Simulation summary

With r2SCAN meta-GGA, we obtain for NaRhSe2 in R-3m a directionally averaged hole effective mass (harmonic mean) of 1.605 m_0. With r2SCAN meta-GGA, we obtain for CuAgHgSiS$_4$ in I$\bar{4}$, No. 82 a directionally averaged hole effective mass (harmonic mean) of 0.438 m_0, a G$_H$ of 22.22 GPa, a VRH Young's modulus of 60.43 GPa, an E$_{mix}$ (ref. Ag$_2$HgSiS$_4$ and Cu$_2$HgSiS$_4$, both I$\bar{4}$2m) of 1.634 meV/atom, a Hill-averaged Poisson ratio of 0.360 and an aggregate compressional wave velocity V$_P$ of 4.373 km/s. Calculations on Al$_5$InAs$_6$ in P31m, No. 157 with HSE06 hybrid DFT yield a directionally averaged hole effective mass (harmonic mean) of 0.287 m_0, a G$_H$ of 40.52 GPa, a VRH Young's modulus of 102.5 GPa, an E$_{mix}$ (ref. InAs and AlAs, both P63mc) of 2.922 meV/atom, a Hill-averaged Poisson ratio of 0.265 and a theoretical Vickers hardness (H$_v$, empirical model) of 6.118 GPa. Calculations on Ge6TeSe5 in Cm with rev-vdW-DF2 (remark: doubtful) yield a directionally averaged hole effective mass (harmonic mean) of 0.267 m_0. Calculations on HfTeSe$_4$ in P2/m, No. 10 with rVV10 yield a directionally averaged hole effective mass (harmonic mean) of 0.240 m_0. Calculations on Cd$_2$ZnSeTe$_2$ in Cmc2$_1$, No. 36 with DFT (PBEsol) yield a directionally averaged hole effective mass (harmonic mean) of 0.175 m_0, a G$_H$ of 16.99 GPa, a VRH Young's modulus of 45.54 GPa, a Hill-averaged Poisson ratio of 0.340 and an aggregate compressional wave velocity V$_P$ of 3.477 km/s. With DFT (PBEsol), we obtain for La2PbSnO6 in R3 a directionally averaged hole effective mass (harmonic mean) of 2.122 m_0, a G$_H$ of 34.55 GPa, a VRH Young's modulus of 92.67 GPa, a single-crystal elastic constant C11 of 198.6 GPa, a single-crystal elastic constant C12 of 121.3 GPa and a single-crystal elastic constant C13 of 76.02 GPa. Calculations on RbGeVCl$_6$ in P312, No. 149 with DFT (PBEsol) (remark: doubtful: the gap is so narrow that the bands may be inverted) yield a directionally averaged hole effective mass (harmonic mean) of 2.890 m_0.